ωB97M-V//PBE0-D3(BJ) gives gaseous Ga(acnac) (acnac: 4-methylamino-3-penten-2-onato) a multiplicity (2S + 1) of the ground state of 1.

rev-vdW-DF2 gives HCl adsorbed on bare Ni(111) (coverage 1.20 per nm², intact) (remark: at best metastable, as a reacted form is lower in r2SCAN+rVV10) a shortest Cl(adsorbate)-Ni(surface) bond length of 2.56 Å.